Computed values

Q: What does GAM give for a neutral Zn-on-Co antisite defect (Zn_Co) in Co2ZnSn4 (R-3m) (periodic cell with 28 atoms)?
A: The mean density of states in a window of roughly ±0.4 eV centred on EF is 0.486 states/eV per atom.

Q: What does PBEsol give for substitutional Cl on the O site (Cl_O) (1-fold site) in SrFeCr2O8 (P-3) (1 out of 24) (remark: doubtful)?
A: The mean density of states in a window of roughly ±0.4 eV centred on EF is 0.254 states/eV per atom, the degree of spin polarisation around EF is -96.06 %, the total spin magnetic moment of the cell is 11 μB and the maximum local spin moment is 3.350 μB.